Within HSE06 hybrid DFT, C6H20CuN4O6 (P-1) is found to have a calculated VBM–CBM gap of 4.04 eV.